Calculated properties

Task: estimate the r2SCAN+U result for Sr2NiOsO6 (space group R-3).
Answer: size of the spin moment per nickel atom with spin-orbit interaction included 1.74 μ_B, size of the spin moment per osmium atom with spin-orbit interaction included 0.88 μ_B and total spin mag. moment incl. SO coupling 3.91 μB per formula unit